DFT results

Ru(0001), with a quarter layer of O in hcp hollows (2×2), surface Ru atom (bonded to O and 9 Ru, and to Br of the adsorbate; 1.1 Å below the adsorbate-free surface's top heavy atom; one of 3 alike) beside adsorbed atomic Br, coverage 0.99 per nm²; r2SCAN ΔSCF on r2SCAN+rVV10 geometries; Ru 3d5/2 binding energy (referenced to the Fermi level, calibrated to one measured line): 280.19 eV; Ru 3d5/2 relative binding energy (substrate line set to zero): 0.20 eV; initial-state contribution to the Ru 3d5/2 core-level shift relative to the substrate peak: 0.25 eV; final-state (screening) contribution to the Ru 3d5/2 binding energy shift from the substrate line: -0.05 eV